{"formula": "discandium trisulfide (Sc2S3)", "sg": "Fddd, #70", "case": "Nb(Sc) (site 1 of 2), substitution level 1/16", "xc": "r²SCAN", "net spin moment of the cell [μB]": 2, "largest spin moment on one atom [μB]": 1.070}
{"formula": "indium aluminum nitride (In4Al3N7)", "sg": "I-4m2, #119", "case": "Pb(In) (site 1 of 2), dopant: Pb, 25%", "xc": "PBEsol", "remark": "doubtful", "net spin moment of the cell [μB]": 0.119, "largest spin moment on one atom [μB]": 0.039}
{"formula": "NaLi2LaBi2 intermetallic", "sg": "C2/m, #12", "case": "Ca(Na), substitution level 1/4", "xc": "r²SCAN", "remark": "doubtful", "net spin moment of the cell [μB]": 0.332, "largest spin moment on one atom [μB]": 0.044}
{"formula": "lithium barium niobium oxide (Li2BaNb2O7)", "sg": "I4/mmm, #139", "case": "Li(Nb)^{0}, cell size N_atoms = 24", "xc": "WC", "remark": "doubtful", "net spin moment of the cell [μB]": 4, "largest spin moment on one atom [μB]": 1.004}